Computed values

| Crystal | Symmetry | Functional | p-type dopability limit above the valence band edge [eV] | Depth of the n-type pinning level below the bottom of the conduction band [eV] |
|---|---|---|---|---|
| Mg24HgZn7O32 | No. 221 | the study of doping limits (r²SCAN, against HSE06's band edges) | -0.55 | 2.42 |